Simulation summary

interstitial H near the a-HfO2/a-Al2O3 interface (4.6 Å into the amorphous Al2O3 from interface 2, bonded to 1 O at charge +1, bonded to 2 Al at charge -1) was studied in r²SCAN (remark: one site in one model; shallow levels aren't counted), where its equilibrium charge state for EF = E_VBM of a-HfO2 equals 1 e and its charge state of lowest formation energy at the conduction band minimum of amorphous HfO2 equals -1 e.

an O vacancy near the interface of amorphous HfO2 on amorphous SiO2 (5.5 Å into the amorphous HfO2 from interface 1, at a site bonded to 3 Hf) was studied in HISS (remark: one site in one model; shallow levels aren't counted; a lower structure may be missing), where its equilibrium charge state for EF = E_VBM of a-HfO2 equals 2 e and its charge state of lowest formation energy at the conduction band minimum of amorphous HfO2 equals 0.00 e.